[SOGGA] La8Sb2Te4SeS (C2/m, #12) (remark: doubtful: it includes the strain energy of another functional's geometry): mixing enthalpy with respect to P2/m La4SbTe2Se and P2/m La4SbTe2S = 0.442 meV atom⁻¹